DFT results

Q: What does DFT-PBE give for rock-salt NV?
A: The density of states within about 0.2 eV of the Fermi level is 0.803 states/eV per atom and the mean Fermi velocity is 4.487 10⁵ m/s.

Task: estimate the DFT-PBE result for ordered Ta0.25Nb0.75P (space group Pmm2).
Answer: energy of formation -1.02 eV per atom